tetragonal nickel palladium oxide NiPd4O5 (P4_2/m, tetragonal), gap: HSE06, wavelength: 450, period: 100, width: 30, height: 150 by Meep, on r²SCAN+U with the gap of HSE06 -> WGP ER (λ = 450 nm) 16.3 dB, transmittance of the wire-grid polariser at a wavelength of 450 nm 81 %
LaI3 (R-3c) by r2SCAN meta-GGA -> theoretical density 4.53 g cm⁻³, decomposition energy (negative if stable) 68 meV atom⁻¹, cohesive energy 3.63 eV/atom [experiment: LaI3 (Cmcm): cohesive energy = 3.67 eV per atom (heats of formation); LaI3 (orthorhombic, Cmcm): density = 5.6 g/cm³ (298 K)]
cubic ruthenium zirconium silicide Ru2ZrSi (Fm-3m, cubic), temperature: 900, carriers: holes, doping: 19 by r2SCAN meta-GGA -> ratio of POP to total scattering rate for holes in the pristine crystal at T = 900 K 86 %, hole POP scattering rate at 900 K (undoped crystal) 51.7 per ps, deformation potential constant for holes 2.7 eV, ε∞ (AMSET input) 27.5, εs (AMSET input) 57.1, effective polar optical phonon energy 39 meV
tetragonal V3O3Cl2F (I4/m, tetragonal) by r²SCAN+U -> shear elastic modulus 25 GPa, Young's modulus of elasticity 60 GPa
Fe3Ni (P4/mmm) by r2SCAN meta-GGA -> absolute DOS spin polarization at EF 51 %, energy of the lowest non-ferromagnetic order relative to the ferromagnetic state 150 meV per magnetic atom
trigonal cobalt aluminum silicide Co2Al2Si (P-3m1, trigonal), (11-20) face, spin-paired calculation by r2SCAN meta-GGA -> vacuum work function 4.83 eV
rhombohedral ZnGe2Se (R3m, rhombohedral) by HSE06 hybrid DFT -> minimum direct CB1–CB2 splitting near the CBM (HSE06, up to 5 eV) 1.00 eV
cubic Sc-Co-Cd compound ScCo4Cd (F-43m, cubic), (100) face by r2SCAN meta-GGA -> specific surface energy 2.05 J m-2
orthorhombic cobalt nickel gallium germanide CoNi2Ga2Ge (Amm2, orthorhombic), spin-orbit: if heavy by phonons alone in r²SCAN, at 300 K -> phonon-limited electrical resistivity at 300 K (r2SCAN, including any spin-orbit correction) 6.80 μΩ·cm, conduction-electron mean free path at 300 K calculated with r2SCAN plus any correction for spin-orbit interaction 19.1 nm
monoclinic lanthanum aluminum nitride LaAlN2 (P2_1/c, monoclinic) by HSE06 hybrid DFT -> calculated Eg^dir 3.75 eV, theoretical density 5.50 g cm⁻³
half-Heusler ScRhTe by r²SCANh -> calculated band-gap energy 1.23 eV
Sr4LaIr (I4/m) by r2SCAN meta-GGA -> average interband ε2 from 800 to 2500 nm 29.0, spectrally averaged (700–1350 nm) volume-normalised absorption of a small nanosphere in water 7.9 μm² per μm³, spectrally averaged (400–700 nm) volume-normalised absorption of a small nanosphere in water 40.5 μm² per μm³
SrCu2Al (P63/mmc), (0001) surface by DFT (PBEsol) -> vacuum work function 2.27 eV
triclinic ordered Mg0.375Cd0.625Se2 (P1, triclinic), temperature: 600, bands: hse06, carriers: holes, doping: 19 by AMSET without the carriers' screening of phonons (r²SCAN's bands fitted to HSE06's, with spin-orbit coupling) -> AMSET hole drift mobility at T = 600 K 13 cm2/V·s, AMSET hole mobility along the second-best axis at 600 K 12 cm2/V·s, ratio of POP to total scattering rate for holes in the pristine crystal at T = 600 K 98 %, hole POP scattering rate at 600 K (undoped crystal) 196.6 per ps, μh (p = 10¹⁹ cm⁻³, 600 K, AMSET) 12 cm2/V·s, AMSET electrical conductivity at 600 K for a hole concentration of 10¹⁹ cm⁻³ 20 S/cm
trigonal Th2N2S (P-3m1, trigonal) by HSE06 hybrid DFT -> E_form -2.16 eV/atom
monoclinic mercury tungsten oxide Hg2WO4 (C2/c, monoclinic), (010) face by r2SCAN meta-GGA -> specific surface energy 0.23 J m-2
rhombohedral lithium tin telluride Li2Sn2Te3 (R-3m, rhombohedral) by r²SCANh -> E_form -0.63 eV/atom
orthorhombic potassium vanadium tungsten oxide KVWO6 (Pnma, orthorhombic) by DD-r²SCANH with spin-orbit coupling -> calculated band-gap energy 5.40 eV
VFe2Al3 (P-3m1), (11-22) surface by r2SCAN meta-GGA -> specific surface energy 2.08 J m-2
hexagonal Mn-Rh-Sn compound MnRhSn (P6_3/mmc, hexagonal), (10-11) face by r2SCAN meta-GGA -> vacuum work function 4.32 eV
monoclinic Sr3Mg3Pt5TiO18 (C2, monoclinic) by r2SCAN meta-GGA -> E_form -1.95 eV/atom
rhombohedral magnesium iridium oxide Mg3IrO6 (R-3, rhombohedral) by Boltzmann equation in r²SCAN -> Wigner coherence term as a fraction of the total lattice thermal conductivity at 300 K (r2SCAN, Boltzmann transport) 11.26 %, r2SCAN BTE mode-averaged phonon linewidth normalized by frequency at 300 K 2.49 %
trigonal Ba2Sn4Te5S (P-3m1, trigonal) by r²SCAN+rVV10 -> V/N 33.8 Å³ per atom
trigonal ordered W0.5Mo0.5S2 (P-3m1, trigonal) by r²SCAN+rVV10 -> K0 59 GPa